{"compound": "Ni₅Fe₃", "space_group": "Cmmm", "method": "mTASK", "electronic DOS in a window of about ±0.4 eV centered on the Fermi energy [states/eV per atom]": 0.536, "spin polarisation near the Fermi level [%]": -54.23, "maximum atom-resolved spin moment [μB]": 3.277}
{"compound": "In3Se4", "space_group": "R-3m", "system": "Co substituting for In (3-fold site), 1 in 12", "method": "DFT (r2SCAN)", "electronic DOS in a window of about ±0.4 eV centered on the Fermi energy [states/eV per atom]": 0.177, "spin polarisation near the Fermi level [%]": -15.65, "cell spin magnetic moment [μB]": 2.728, "maximum atom-resolved spin moment [μB]": 2.413}
{"compound": "Si₄C₃Ge", "space_group": "Pmn2₁", "method": "HSE12s", "electronic DOS in a window of about ±0.4 eV centered on the Fermi energy [states/eV per atom]": 0.100}
{"compound": "U2Pt2In", "space_group": "P4/mbm", "system": "Cd substituting for In, 25% Cd", "method": "HSE03", "remark": "not the ground state", "electronic DOS in a window of about ±0.4 eV centered on the Fermi energy [states/eV per atom]": 0.608, "spin polarisation near the Fermi level [%]": 10.06, "cell spin magnetic moment [μB]": 18.62, "maximum atom-resolved spin moment [μB]": 2.000}
{"compound": "GaNi₂Ca", "space_group": "P6₃/mmc", "method": "revTPSS", "electronic DOS in a window of about ±0.4 eV centered on the Fermi energy [states/eV per atom]": 0.617}
{"compound": "SnPbS₂", "space_group": "P3m1", "system": "neutral v_Pb, 36-atom cell", "method": "DFT (LDA)", "electronic DOS in a window of about ±0.4 eV centered on the Fermi energy [states/eV per atom]": 0.224}
{"compound": "NiRh₄Sr₂Sb₃", "space_group": "P4̄m2", "system": "neutral v_Sr, 30-atom cell", "method": "hybrid DFT (HSE06)", "electronic DOS in a window of about ±0.4 eV centered on the Fermi energy [states/eV per atom]": 0.489, "spin polarisation near the Fermi level [%]": -6.59, "maximum atom-resolved spin moment [μB]": 1.146}
{"compound": "Sn₂Pd₁₃", "space_group": "P1̄", "method": "hybrid DFT (HSE06)", "electronic DOS in a window of about ±0.4 eV centered on the Fermi energy [states/eV per atom]": 0.628}
{"compound": "L12 TiPt3", "space_group": "Pm-3m", "method": "vdW-DF3-opt2", "electronic DOS in a window of about ±0.4 eV centered on the Fermi energy [states/eV per atom]": 0.792}
{"compound": "RuSr₂LiO₆", "space_group": "P2₁/c", "system": "K_Sr, 1 in 8", "method": "hybrid DFT (HSE06)", "remark": "doubtful: the cell isn't fully relaxed", "electronic DOS in a window of about ±0.4 eV centered on the Fermi energy [states/eV per atom]": 0.027, "spin polarisation near the Fermi level [%]": 55.30, "cell spin magnetic moment [μB]": 3, "maximum atom-resolved spin moment [μB]": 0.533}
{"compound": "TiSi₂", "space_group": "P3₂12", "system": "Mg_Ti, 1 in 9", "method": "DFT (PBEsol)", "electronic DOS in a window of about ±0.4 eV centered on the Fermi energy [states/eV per atom]": 0.414}
{"compound": "In₂Au₂Pd₃", "space_group": "R3̄m", "system": "neutral v_Pd (14-fold site), 28-atom cell", "method": "hybrid DFT (HSE06)", "electronic DOS in a window of about ±0.4 eV centered on the Fermi energy [states/eV per atom]": 0.288}
{"compound": "D88 Ti₅Si₃", "system": "Sb_Si, 1 in 18", "method": "DFT (PBEsol)", "electronic DOS in a window of about ±0.4 eV centered on the Fermi energy [states/eV per atom]": 0.721}
{"compound": "SnCo₂Fe₄Si", "space_group": "P4̄m2", "system": "Ru_Fe (13-fold site), 1 in 16", "method": "r2SCAN+rVV10", "electronic DOS in a window of about ±0.4 eV centered on the Fermi energy [states/eV per atom]": 0.595, "spin polarisation near the Fermi level [%]": -32.08, "cell spin magnetic moment [μB]": 46.4, "maximum atom-resolved spin moment [μB]": 3.009}
{"compound": "AgNi₃Co₄", "space_group": "P4̄m2", "system": "Al_Co (site 3 of 3), 1 in 16", "method": "DFT (PBEsol)", "electronic DOS in a window of about ±0.4 eV centered on the Fermi energy [states/eV per atom]": 1.106, "spin polarisation near the Fermi level [%]": -59.70, "cell spin magnetic moment [μB]": 30.14, "maximum atom-resolved spin moment [μB]": 1.717}
{"compound": "MoSi₃C₄", "space_group": "P1", "system": "neutral v_C (site 2 of 4), 32-atom cell", "method": "vdW-DF-C09", "remark": "doubtful: the cells may differ in a second way, such as a distortion that only some of them made, so their differences needn't come from the stated change", "electronic DOS in a window of about ±0.4 eV centered on the Fermi energy [states/eV per atom]": 0.288}
{"compound": "Co2BiO6", "space_group": "P-31m", "system": "neutral Co interstitial, 27-atom cell", "method": "DFT (r2SCAN)", "electronic DOS in a window of about ±0.4 eV centered on the Fermi energy [states/eV per atom]": 0.473, "spin polarisation near the Fermi level [%]": -10.64, "cell spin magnetic moment [μB]": 0.536, "maximum atom-resolved spin moment [μB]": 0.064}
{"compound": "BiFeLaBaO₆", "space_group": "Cm", "system": "neutral v_O (site 2 of 4), 30-atom cell", "method": "DFT (r2SCAN)", "electronic DOS in a window of about ±0.4 eV centered on the Fermi energy [states/eV per atom]": 0.108, "spin polarisation near the Fermi level [%]": 38.28, "cell spin magnetic moment [μB]": 12.03, "maximum atom-resolved spin moment [μB]": 3.816}
{"compound": "Sr₅Ge₂Sb", "space_group": "Fmmm", "system": "neutral v_Ge, 32-atom cell", "method": "rev-vdW-DF2", "electronic DOS in a window of about ±0.4 eV centered on the Fermi energy [states/eV per atom]": 0.452}
{"compound": "Ti3Mn8Ga", "space_group": "P3m1", "system": "Sc substituting for Ti (next to 1 Ga, 12 Mn and 3 Ti), 1 in 9", "method": "vdW-DF2", "electronic DOS in a window of about ±0.4 eV centered on the Fermi energy [states/eV per atom]": 1.294}
{"compound": "HgAgNb₃", "space_group": "Fmm2", "method": "DFT (PBEsol)", "electronic DOS in a window of about ±0.4 eV centered on the Fermi energy [states/eV per atom]": 0.599, "G_VRH [GPa]": 57.26, "E_Hill [GPa]": 152.9, "ΔH_mix relative to Nb₃Ag₂ (I4/mmm) and Nb₃Hg₂ (I4/mmm) [meV atom⁻¹]": -23.66, "Poisson's ratio (Voigt–Reuss–Hill average)": 0.335, "polycrystalline P-wave velocity [km s⁻¹]": 4.590}
{"compound": "Co₃FeSc₂", "space_group": "R3̄m", "system": "Au_Fe, 1 in 4", "method": "hybrid DFT (HSE06)", "electronic DOS in a window of about ±0.4 eV centered on the Fermi energy [states/eV per atom]": 0.409, "spin polarisation near the Fermi level [%]": -24.21, "cell spin magnetic moment [μB]": 19.36, "maximum atom-resolved spin moment [μB]": 2.954}
{"compound": "Ni₅AlPt₈Hf₂", "space_group": "Cm", "system": "middle pair", "method": "DFT (r2SCAN)", "electronic DOS in a window of about ±0.4 eV centered on the Fermi energy [states/eV per atom]": 0.651, "spin polarisation near the Fermi level [%]": -38.90, "cell spin magnetic moment [μB]": 8.777, "maximum atom-resolved spin moment [μB]": 0.986}
{"compound": "La7Pt2Te2", "space_group": "Imm2", "system": "Sr substituting for La (3-fold site), 1 in 21", "method": "r2SCAN+SOC", "electronic DOS in a window of about ±0.4 eV centered on the Fermi energy [states/eV per atom]": 0.974}